{"formula": "amorphous InGaZnO4", "case": "O atom (bonded to 3 In and 1 Zn; 3.91 Å from the defect) at interstitial H (charge -1; as H on metal; nearest metals Ga at 1.6 Å, Zn at 1.8 Å, Zn at 2.9 Å, Zn at 3.2 Å and Zn at 3.3 Å)", "xc": "LAK on r²SCAN geometries", "remark": "such values missed their lab check; a learned potential made the glass; the structure isn't a minimum in HSE06; usually not the lowest form at this charge", "quadrupole coupling C_Q of ¹⁷O [MHz]": 3.03}